r²SCAN run on SiO2 (silicon(IV) oxide) (P41212), (101) face, α-cristobalite structure, 16.1 Å slab, relaxed in the 1×1 cell, cut between atomic planes 0.43 Å apart, with O outermost on both sides, for the outermost O atom (remark: may depend on the slab's thickness; the slab may have begun to change phase, so it may depend on the thickness; the clean faces are a reconstruction, which may need heat to form) finished: outward displacement from the ideal bulk position = -0.45 angstrom, lateral atomic relaxation from the bulk-truncated position = 1.30 angstrom, Bader charge = -1.60 e, closest O-Si contact = 1.668 angstrom
r²SCAN run on Ga2O3 (gallium sesquioxide) (C2/m), (111) face, β-gallia-type structure, axes b < c < a, β = 104°, 17.9 Å slab, relaxed in the 1×1 cell, cut between atomic planes 1.16 Å apart, with O outermost on both sides, on one of the slab's two faces, for the outermost O atom (remark: a lower structure may be missing) finished: perpendicular relaxation δz with respect to the bulk site (positive outwards, minimum of 2 distinct values) = 0.18 angstrom, outward relaxation from the bulk-terminated position, larger of 2 distinct values = 0.20 angstrom, lateral displacement from the bulk site, lower of 2 distinct values = 0.24 angstrom, displacement parallel to the surface from the bulk site, higher of its 2 distinct values = 0.33 angstrom, net Bader charge, the lower of its 2 different values = -1.25 e, q_Bader (higher of 2 distinct values) = -1.24 e
r²SCAN run on CuBe (Pm-3m), (111) surface, 15.4 Å slab, relaxed in the 1×1 cell, cut between atomic planes 0.77 Å apart, with Cu outermost on one side and Be on the other, on the side cut with Be outermost, for the Cu atom 2.15 Å below the outermost atom finished: outward displacement from the ideal bulk position = -0.08 angstrom, lateral atomic relaxation from the bulk-truncated position = 0.00 angstrom, Bader charge = -1.26 e, closest Cu-Be contact = 2.151 angstrom
r²SCAN run on GeTe (germanium(II) telluride) (R3m), (0001) face, polar rhombohedral structure, 18.4 Å slab, relaxed in the 1×1 cell, cut between atomic planes 2.24 Å apart, with Ge outermost on one side and Te on the other, on the side cut with Te outermost, for the Ge atom 1.40 Å below the outermost atom (remark: may depend on the slab's thickness) finished: outward displacement from the ideal bulk position = 0.15 angstrom, lateral atomic relaxation from the bulk-truncated position = 0.00 angstrom, Bader charge = 0.38 e, closest Ge-Te contact = 2.794 angstrom
GGA-PBEsol run on Co (P63/mmc), step along [1-210] (that of faces tilted towards (10-10)) on the (10-11) surface, unreconstructed, terrace ending in a close pair of planes, one layer high, from the vicinal (30-32) surface with terraces 12.5 Å wide, lowest-energy edge termination in PBEsol, whose least coordinated atom is Co with 8 neighbours, for the Co atom with 10 neighbours within 2.92 Å finished: outward relaxation perpendicular to the vicinal surface relative to the bulk-terminated position = 0.03 angstrom, mean bond-length relaxation (d − d_bulk)/d_bulk = 0.0 %, centre of gravity of the occupied d states referenced to the Fermi energy = -2.10 eV, site-resolved magnetic moment = 1.66 μ_B
r²SCAN run on SrF2 (strontium difluoride) (Fm-3m), (211) face, cubic fluorite, top and bottom both Sr+F terminated, layer spacing 1.18 Å at the cleavage plane, slab thickness 15.4 Å, 1×1 cell, relaxed, Sr site at depth 0.94 Å relative to the top atom (remark: the clean faces are a reconstruction, which may need heat to form) finished: outward displacement from the ideal bulk position = 0.09 angstrom, lateral atomic relaxation from the bulk-truncated position = 0.23 angstrom, Bader charge = 1.72 e, closest Sr-F contact = 2.361 angstrom
GGA-PBEsol run on W (wolfram) (Im-3m), kink in the step along [001] on the (110) surface, W atom with coordination number 9 (cutoff 3.28 Å) on the unreconstructed (14 7 -1) vicinal surface, kink spacing 11.0 Å, terrace width 6.7 Å finished: outward relaxation perpendicular to the vicinal surface relative to the bulk-terminated position = -0.12 angstrom, mean bond-length relaxation (d − d_bulk)/d_bulk = -2.1 %, centre of gravity of the occupied d states referenced to the Fermi energy = -2.35 eV